| Formula | Case | Method | Remark | Mean Born effective charge of Dy along a [e] | Mean Born effective charge of Dy along b [e] | Mean Born effective charge of Dy along c [e] | Mean Born effective charge of Ti along a [e] | Mean Born effective charge of Ti along b [e] | Mean Born effective charge of Ti along c [e] |
|---|---|---|---|---|---|---|---|---|---|
| Dy-doped rutile TiO₂ with 2 Dy replacing Ti and 1 O vacancy per 12 formula units | lowest arrangement found, stress-free, space group P1, the ideal rutile cell's axes a ≤ b | PBEsol on r2SCAN+rVV10 geometries | not checked against measurements; the rutile cell is partly reconstructed; the rutile cell can't hold a distortion that may lower it | 4.17 | 4.09 | 4.89 | 5.35 | 5.41 | 6.20 |